Calculated properties

(11-20)-oriented lithium aluminum disulfide surface in P3m1, No. 156, 11.3 Å slab
functional: DFT-r2SCAN
calculated smallest valence-to-conduction band gap at the same k-point: 2.987 eV

AlBCu2Se4 in I-4, No. 82
functional: PET-OMat-S (machine-learned potential)
VRH shear modulus G: 36.09 GPa
Young's modulus (Voigt–Reuss–Hill average): 93.15 GPa
highest zone-center phonon frequency of the computed cell: 524.3 cm-1
ΔH_mix relative to CuBSe2 (I-42d) and CuAlSe2 (I-42d): 14.76 meV/atom
Poisson's ratio (Hill): 0.290
polycrystalline P-wave velocity: 4.909 km/s

R8 Ge in R-3, Sn substituting for Ge (site 1 of 2), 12.5% Sn
functional: DFT-PBEsol
remark: doubtful: the cells may differ in a second way, such as a distortion that only some of them made, so their differences needn't come from the stated change
lattice parameter a: 10.11 Å
unit cell dimension c: 5.981 Å
mean dopant-site bond length (CN = 4): 2.673 Å
relative change in volume per atom: 7.231 %

AuInTe2 in R3m, Cd substituting for Au, 1 in 7
functional: MACE-MPA-0 (machine-learned potential)
substitution energy: -0.27 eV

Au4In2Rb in I4/mcm, No. 140
functional: DFT-PBEsol
mean density of states in a window of roughly ±0.4 eV centred on EF: 0.325 states/eV per atom

Al3B3GaInN8 in Pm, No. 6
functional: PET-OMAD-S (machine-learned potential)
ΔEf: -0.85 eV per atom

beta-AlGaO3
functional: DFT-PBE
remark: doubtful: it includes the strain energy of another functional's geometry
ΔH_mix relative to Ga2O3 (C2/m) and Al2O3 (C2/m): -6.383 meV/atom

Mo3Te8Ti in Pm, No. 6, nanosheet, layer number N = 1
functional: PBE+D3(BJ)
mean NN distance: 2.731 Å
thickness between the outermost atoms: 10.68 Å
lattice parameter a: 3.396 Å
b lattice parameter: 6.436 Å